Simulation summary

Ag2SiO3 in Cmcm | DFT (PBEsol) | ρ_calc 5.685 g/cm3 | nearest-neighbor distance averaged over all atoms 1.805 Å | a-axis lattice constant 9.149 Å | b 6.787 Å | length of lattice vector c 5.491 Å | average distance from the Ag site to its 4 nearest neighbors 2.440 Å [measured: Ag2SiO3 (orthorhombic, P212121): density = 6070 kg/m³, or 6.07 g/cm³]
CaGaGeH in #156, biaxial ε_∥ = +2%, (0001) plane | DFT (PBE) | hole effective mass m_h* harmonically averaged over directions 0.116 m_0 | strain energy E_s 6.574 meV/atom | average in-plane stress (tensile positive) 2.902 GPa
Al2GaP2As in P3m1, -1.5% biaxial strain in the (10-10) plane | PBE0@PBE | calculated band gap 2.39 eV
intermetallic MoCo₂Al in #225 | PET-OMat-S (machine-learned potential) | ΔH_f -0.20 eV atom⁻¹
H₂TaNbS₆ in #146 | r2SCAN meta-GGA | calculated band gap 0.00 eV
GeBi₂S₂Te₂, 2D sheet, +1% in-plane biaxial strain | RPBE (remark: doubtful: the gap is so narrow that the bands may be crossed or inverted) | calculated direct gap E_g,dir 0.277 eV
hexagonal YAlO3 in P63/mmc | DFT (PBE) (remark: doubtful) | energy difference ΔE with respect to the I4/mcm phase 14.67 meV/atom
Bi2ScTiO6 in I4/m | MACE-MPA-0 (machine-learned potential) | volume 12.8 Å^3/atom
Cd₂STe in #115, biaxial ε_∥ = +1.5%, (110) plane | r2SCAN meta-GGA (remark: without LO-TO splitting) | ω_max(Γ) 228 1/cm
CsAgMoS4 in F-43m | SCAN | electron effective mass m* 1.46 m_0
tantalum tungsten sulfide (TaW₃S₈) in #25, at a pressure of 2 GPa | rSCAN | density of states within about 0.4 eV of the Fermi energy 0.200 states/eV per atom
rhenium molybdenum oxide (ReMoO₆) in #99 | PBE+U | density of states within about 0.2 eV of the Fermi energy 0.167 states/eV per atom